First-principles data

## monoclinic C₂H₆Zn (P2₁/c, #14), at 8 GPa
r²SCAN+D3(BJ) results
remark: without LO-TO splitting
highest Γ-point phonon frequency: 3197 1/cm

## rhombohedral ordered Hg₀.₅Zn₀.₅Se₀.₅Te₀.₅ (R3m, #160)
PET-OMat-S (machine-learned potential) results
remark: without LO-TO splitting
highest Γ-point phonon frequency: 193 1/cm

## tetragonal Sr₂ScTaO₆ (P4/mmm, #123)
SevenNet-0 (machine-learned potential) results
remark: without LO-TO splitting
highest Γ-point phonon frequency: 772 1/cm

## tetragonal Ti₈ZnC₄ (I4/m, #87)
PET-OMAD-S (machine-learned potential) results
remark: without LO-TO splitting
highest Γ-point phonon frequency: 689 1/cm

## monoclinic SrGeSb₂O₈ (C2/m, #12)
MACE-MPA-0 (machine-learned potential) results
remark: without LO-TO splitting
highest Γ-point phonon frequency: 776 1/cm

## CrCo2 (Cmcm)
hybrid DFT (HSE06) results
remark: without LO-TO splitting
highest Γ-point phonon frequency: 308 1/cm

## MnW3Co8 (P-4m2)
DFT-PBEsol results
remark: without LO-TO splitting
highest Γ-point phonon frequency: 428 1/cm

## rhombohedral ordered Cd₀.₅Zn₀.₅Te (R3m, #160), -3% biaxial strain in the (0001) plane, other dimensions held
DFT-PBEsol results
remark: without LO-TO splitting
highest Γ-point phonon frequency: 192 1/cm

## tetragonal Mo₂FePt₉ (P4/mmm, #123)
DFT-PBEsol results
remark: doubtful; without LO-TO splitting
highest Γ-point phonon frequency: 206 1/cm

## cubic ordered Si₀.₅Sn₀.₅ (F-43m, #216), +1.5% biaxial strain in the (111) plane
DFT (r2SCAN) results
remark: without LO-TO splitting
highest Γ-point phonon frequency: 345 1/cm

## tetragonal ordered In₀.₆Ga₀.₄N (I-4m2, #119)
SevenNet-l3i5 (machine-learned potential) results
remark: without LO-TO splitting
highest Γ-point phonon frequency: 589 1/cm

## rhombohedral BaCoCu₂ (R-3m, #166)
DFT-PBEsol results
remark: without LO-TO splitting
highest Γ-point phonon frequency: 249 1/cm

## Y3Te2Se2 (C2/m)
DFT-PBEsol results
remark: without LO-TO splitting
highest Γ-point phonon frequency: 201 1/cm

## tetragonal Ag₈Si (I4/mmm, #139)
PET-OMAD-S (machine-learned potential) results
remark: without LO-TO splitting
highest Γ-point phonon frequency: 175 1/cm

## orthorhombic Mg₃ScTe₄ (Cmmm, #65)
PET-OMat-S (machine-learned potential) results
remark: without LO-TO splitting
highest Γ-point phonon frequency: 254 1/cm

## trigonal TiIrCuAl₅ (P3m1, #156)
PET-OMat-S (machine-learned potential) results
remark: without LO-TO splitting
highest Γ-point phonon frequency: 389 1/cm

## tetragonal Cu₂LaYS₄ (I-4m2, #119)
DFT-PBEsol results
remark: without LO-TO splitting
highest Γ-point phonon frequency: 315 1/cm

## Zr3CrIn2C2 (P3m1)
DFT-PBEsol results
remark: without LO-TO splitting
highest Γ-point phonon frequency: 607 1/cm

## hexagonal ordered Ti₂Sn₀.₅Si₀.₅N (P-6m2, #187)
PET-OMat-S (machine-learned potential) results
remark: without LO-TO splitting
highest Γ-point phonon frequency: 558 1/cm

## tetragonal Pb₂CdTe₃ (I4/mmm, #139)
DFT-PBEsol results
remark: without LO-TO splitting
highest Γ-point phonon frequency: 124 1/cm

## orthorhombic RuCo₄Al₅ (Cmmm, #65)
MACE-MPA-0 (machine-learned potential) results
remark: without LO-TO splitting
highest Γ-point phonon frequency: 389 1/cm

## tetragonal Ti₅Pt₄Al (P4/mmm, #123)
MACE-MPA-0 (machine-learned potential) results
remark: without LO-TO splitting
highest Γ-point phonon frequency: 313 1/cm

## Cs2MnBr4 (I4/mmm)
HISS results
remark: not the ground state; without LO-TO splitting
highest Γ-point phonon frequency: 165 1/cm

## monoclinic C₂H₅N₇O₄ (P2₁/c, #14), at 1 GPa
rVV10 results
remark: without LO-TO splitting
highest Γ-point phonon frequency: 3301 1/cm